Computed values

crystal  symmetry  system  theory  remark  volume per atom [Å³/atom]
Co2NbSi2  No. 139  -  DFT-PBEsol  -  12.5
InSn  No. 123  uniaxially strained by +1% along [100]  DFT-PBEsol  doubtful: the k-mesh, or the interpolation on it, may be too coarse  26.2
ZnCdSn2P3As  No. 1  -  r2SCAN+rVV10  -  24.4
SrLuCuSe3  No. 63  -  DFT-r2SCAN  -  23.8
WMoGeSi3  P4/mmm  -  MS-B86bl  -  13.8
LaRuSi3  I4mm  -  WC  -  17.9
FrCs3Br4  No. 65  -  DFT-PBEsol  -  47.3
ordered Sn0.2Ge0.1Si0.7  No. 160  -  DFT-r2SCAN  -  23.1